Calculated properties

| compound | space group | functional | result |
|---|---|---|---|
| SiH2S | Pmmn, No. 59 | r2SCAN+rVV10 | nearest neighbours (Si–H) 1.48 Å; nearest neighbours (Si–S) 2.14 Å |
| Sn4RhFeCa2 | Amm2, No. 38 | r²SCAN | nearest neighbours (Fe–Sn) 2.73 Å; nearest neighbours (Rh–Sn) 2.73 Å; nearest neighbours (Ca–Rh) 3.08 Å; nearest neighbours (Ca–Fe) 3.10 Å |